First-principles data

At the DFT-r2SCAN level, Co5Ni (P4/mmm) shows an elastic constant C13 of 166.6 GPa, an elastic constant C33 of 295.6 GPa, an elastic constant C44 of 154.9 GPa, a largest spin moment on one atom of 1.974 μB, a Poisson's ratio (Hill average) of 0.284 and a longitudinal speed of sound in a polycrystal of 6.213 km/s. At the DFT-r2SCAN level, ordered Sc0.5In0.5N (Cm) (remark: doubtful) shows a hole mass (harmonic mean over directions) of 0.698 m_e. According to r2SCAN+D3(BJ), HfSn2S3Se3 (P3m1) has a lattice constant a of 3.724 Å, a lattice constant c of 18.24 Å, a density of 5.677 g/cm³ and a mean distance to the nearest neighbour of 2.611 Å. At the SevenNet-l3i5+D3(BJ) (machine-learned potential) level, Zn6S2Te3Se (P1) shows a lowest optical phonon at the zone centre (negative if imaginary) of 44.90 cm⁻¹. At the DFT-HSE06 level, Ni2PdSn (I4/mmm) (with the lattice vectors of Ni2AuSn) shows a density of states within about 0.4 eV of the Fermi level of 0.469 states/eV per atom. At the SevenNet-0 (machine-learned potential) level, RbKI2O6 (Pm) (remark: without LO-TO splitting) shows a top optical phonon of 777 cm-1. According to DFT-r2SCAN, PdAuSn (I4mm) has a resistivity times mean free path, ρλ (along c) of 11.15 10⁻¹⁶ Ω m². At the DFT-PBEsol level, NaMgAsO4 (I-4) shows a volume of 15.3 Å³/atom.